{"formula": "orthorhombic lead beryllium sulfide Pb₂BeS₃", "sg": "Immm", "xc": "mBEEF", "remark": "doubtful: it includes the strain energy of another functional's geometry", "E_f [eV atom⁻¹]": -0.4}
{"formula": "Hf2Cr3Pt", "sg": "R-3m", "xc": "DFT-LDA", "remark": "doubtful: it includes the strain energy of another functional's geometry", "E_f [eV atom⁻¹]": -0.3}
{"formula": "ZrSnPtS6", "sg": "Cm", "xc": "r2SCAN meta-GGA", "remark": "doubtful: it includes the strain energy of another functional's geometry", "E_f [eV atom⁻¹]": -0.9}
{"formula": "trigonal TaNb₂S₂Se₄", "sg": "P3m1", "xc": "vdW-DF3-opt1", "E_f [eV atom⁻¹]": -1.0}
{"formula": "tetragonal In-Sn compound InSn", "sg": "P4/mmm", "xc": "AM05", "E_f [eV atom⁻¹]": 0.0}
{"formula": "trigonal GaAlAsN", "sg": "P3m1", "xc": "PET-OMAD-S (machine-learned potential)", "E_f [eV atom⁻¹]": -0.3}
{"formula": "tetragonal W-Ni-Zn compound WNi₃Zn₂", "sg": "P4/mmm", "xc": "HSE06 hybrid DFT", "remark": "doubtful: it includes the strain energy of another functional's geometry", "E_f [eV atom⁻¹]": -0.1}
{"formula": "orthorhombic lead zinc tin telluride Pb₃ZnSn₂Te₆", "sg": "Amm2", "xc": "r2SCAN+SOC", "remark": "doubtful: it includes the strain energy of another functional's geometry", "E_f [eV atom⁻¹]": -0.3}